Computed values

Tl2LiNa2Br5 (#12) by r2SCAN meta-GGA => static permittivity 19
GaInOSe2 (#9) by DSH => calculated smallest direct gap 3.116 eV
PtPd (I41/amd) by TPSS => volume 15 Å³/atom
SnAg2MgS4 (#111) by DFT (PBEsol) => energy of formation -0.5 eV/atom
L21 Co2MnSb by HSEsol => density of states within about 0.2 eV of the Fermi level 0.161 states/eV per atom, spin polarisation near the Fermi level 78.12 %, largest spin moment on one atom 3.816 μB
V4W (#2) by r2SCAN meta-GGA => volume 14 Å³/atom
Ge7STe6 (#166) by MACE-MPA-0 (machine-learned potential) => elastic constant C44 51.49 GPa, Poisson's ratio (Hill average) 0.244, longitudinal speed of sound in a polycrystal 3.947 km/s, transverse speed of sound in a polycrystal 2.298 km/s, elastic Debye temperature 256.0 K
Cd2RuHf3 (#123) by PET-OMat-S (machine-learned potential) => volume 20 Å³/atom
MnCa3C4 (#12) by optB88-vdW => density of states within about 0.2 eV of the Fermi level 0.425 states/eV per atom, spin polarisation near the Fermi level -45.36 %, largest spin moment on one atom 2.341 μB
Ga2Ti6BC (#225) by PET-MAD-S 1.6 (machine-learned potential) => shear modulus (Hill average) 73.45 GPa, Young's modulus (Hill average) 188.4 GPa, highest zone-centre vibration of the computed cell 692.2 cm⁻¹, energy of mixing from Ti3GaC and Ti3GaB in the Pm-3m structure -3.849 meV/atom, Poisson's ratio (Hill average) 0.283, longitudinal speed of sound in a polycrystal 6.919 km/s
HfSn2 (Cmcm) by MACE-MPA-0 (machine-learned potential) => energy of formation -0.2 eV/atom
Al2ZnW (#119), at 15 gigapascals by LDA+SOC => density of states within about 0.2 eV of the Fermi level 0.117 states/eV per atom